wurtzite AlN [P63mc], Hf on Al's site next to a vacancy of Al, charge +1, spin 3/2, about Cs symmetry, nucleus: Al with 4 N at 1.87 to 1.89 Å, 1.89 Å from the atom with the most spin, mean of 2 alike by HSE06 (remark: the ground state is unsure) => ²⁷Al quadrupolar coupling constant 4.05 MHz, η 0.23, Voronoi spin population of the atom 0.004 electrons, s-orbital spin population in the atom's PAW sphere -0.003 electrons, atomic p spin population ρp (PAW sphere) -0.004 electrons, d-projected spin magnetization within the atom's PAW sphere 0.005 electrons
sapphire (alumina), Cu-Ca pair (Cu_i–Ca_Al), charge -1, spin 1/2, about C3 symmetry, nucleus: Al with 3 O at 1.78 Å and 1 Cu at 2.14 Å, with the most spin by PBEsol on HSE06 geometries (remark: this charge is never the stable one) => ²⁷Al quadrupolar coupling constant -9.84 MHz, Voronoi spin population of the atom 0.211 electrons